First-principles data

Compound & Space group & Method & Result \\
\hline
CuAg6 & C2/m & r2SCAN & unscreened plasma energy of free electrons 8.73 eV; least unscreened plasma energy over polarisations 8.66 eV; plasmonic quality −ε1/ε2 at 633 nm 11; sunlight absorbed by an opaque piece 11 %; daylight through a 10 nm film 59 %; width of hyperbolic range 0.00 eV \\
Ca1 Ga1 In1 Sc1 & P4mm & r2SCAN & unscreened plasma energy of free electrons 4.56 eV; least unscreened plasma energy over polarisations 4.45 eV; lowest plasmon 12.49 eV; sunlight absorbed by an opaque piece 42 %; daylight through a 10 nm film 20 %; width of hyperbolic range 0.00 eV \\
Zr3CTe & Cmcm & r2SCAN & unscreened plasma energy of free electrons 2.56 eV; least unscreened plasma energy over polarisations 2.00 eV; lowest plasmon 18.08 eV; plasmonic quality −ε1/ε2 at 633 nm 0.07; sunlight absorbed by an opaque piece 45 %; daylight through a 10 nm film 31 % \\
Cu1 Mg2 Zr1 & P4mm & r2SCAN & unscreened plasma energy of free electrons 5.18 eV; least unscreened plasma energy over polarisations 4.27 eV; lowest plasmon 13.17 eV; sunlight absorbed by an opaque piece 40 %; daylight through a 10 nm film 23 %; width of hyperbolic range 0.00 eV \\
S2 Sc5 & C2/c & r2SCAN & unscreened plasma energy of free electrons 1.71 eV; least unscreened plasma energy over polarisations 1.29 eV; lowest plasmon 17.25 eV; plasmonic quality −ε1/ε2 at 633 nm 0.00; sunlight absorbed by an opaque piece 50 %; daylight through a 10 nm film 38 % \\
Ca2 Pd1 Rh3 Sb4 & P$\bar{4}$m2 & r2SCAN & unscreened plasma energy of free electrons 4.30 eV; least unscreened plasma energy over polarisations 3.08 eV; lowest plasmon 15.58 eV; plasmonic quality −ε1/ε2 at 633 nm 0.51; sunlight absorbed by an opaque piece 41 %; daylight through a 10 nm film 47 % \\
Nb2 Pd1 Ta7 & P$\bar{1}$ & r2SCAN & unscreened plasma energy of free electrons 4.98 eV; least unscreened plasma energy over polarisations 3.73 eV; lowest plasmon 21.74 eV; plasmonic quality −ε1/ε2 at 633 nm 0.50; sunlight absorbed by an opaque piece 32 %; daylight through a 10 nm film 25 % \\
Co1 Sc8 Zn3 & P6$_{3}$mc & r2SCAN & unscreened plasma energy of free electrons 1.30 eV; lowest plasmon 13.36 eV; plasmonic quality −ε1/ε2 at 633 nm 0.07; sunlight absorbed by an opaque piece 46 %; daylight through a 10 nm film 27 %; width of hyperbolic range 0.00 eV \\
Ga2 Ni5 Ti1 & I4/mmm & r2SCAN & unscreened plasma energy of free electrons 3.34 eV; least unscreened plasma energy over polarisations 3.18 eV; lowest plasmon 15.23 eV; plasmonic quality −ε1/ε2 at 633 nm 0.09; sunlight absorbed by an opaque piece 39 %; daylight through a 10 nm film 16 % \\
Al1 Fe3 & R$\bar{3}$m & r2SCAN & unscreened plasma energy of free electrons 5.07 eV; least unscreened plasma energy over polarisations 4.87 eV; lowest plasmon 16.39 eV; plasmonic quality −ε1/ε2 at 633 nm 0.34; sunlight absorbed by an opaque piece 37 %; daylight through a 10 nm film 26 % \\
Ca3Rh4Ga2 & C2/m & r2SCAN & unscreened plasma energy of free electrons 3.26 eV; least unscreened plasma energy over polarisations 2.23 eV; lowest plasmon 10.82 eV; plasmonic quality −ε1/ε2 at 633 nm 0.12; sunlight absorbed by an opaque piece 45 %; daylight through a 10 nm film 30 % \\
Ge2 La1 Ru2 & I4/mmm & r2SCAN & unscreened plasma energy of free electrons 3.98 eV; least unscreened plasma energy over polarisations 3.18 eV; lowest plasmon 14.37 eV; sunlight absorbed by an opaque piece 51 %; daylight through a 10 nm film 29 %; width of hyperbolic range 0.00 eV \\
Rh1 Ru2 V3 & P4/mmm & r2SCAN & unscreened plasma energy of free electrons 4.99 eV; least unscreened plasma energy over polarisations 4.49 eV; lowest plasmon 10.77 eV; sunlight absorbed by an opaque piece 36 %; daylight through a 10 nm film 16 %; width of hyperbolic range 0.00 eV \\
Ca1 Ni1 Sn1 & C2/m & r2SCAN & unscreened plasma energy of free electrons 3.63 eV; least unscreened plasma energy over polarisations 2.77 eV; lowest plasmon 12.40 eV; plasmonic quality −ε1/ε2 at 633 nm 0.17; sunlight absorbed by an opaque piece 46 %; daylight through a 10 nm film 37 % \\
Mg1 Pd1 Rh1 Zn1 & F$\bar{4}$3m & r2SCAN & unscreened plasma energy of free electrons 5.56 eV; lowest plasmon 15.29 eV; plasmonic quality −ε1/ε2 at 633 nm 0.21; sunlight absorbed by an opaque piece 40 %; daylight through a 10 nm film 26 %; mean interband ε2 from 800 to 2500 nm 20 \\
Ag1 Hf2 Sc2 & I4/mmm & r2SCAN & unscreened plasma energy of free electrons 3.30 eV; least unscreened plasma energy over polarisations 2.70 eV; lowest plasmon 7.66 eV; plasmonic quality −ε1/ε2 at 633 nm 0.42; sunlight absorbed by an opaque piece 40 %; daylight through a 10 nm film 35 % \\